Al2PAs (P-4m2), uniaxial [001] strain of +2.4% | PBEsol on HSE06 bands+SOC | mean mobility of electrons over crystal directions at 300 K: 621.6 cm²/(V s) | electron mobility along the stress direction at 300 K: 821.5 cm²/(V s) | directionally averaged hole mobility at 300 K: 227.1 cm²/(V s) | hole mobility parallel to the applied stress at 300 K: 182.4 cm²/(V s) | 300 K mobility of holes averaged over directions perpendicular to the stress: 249.5 cm²/(V s)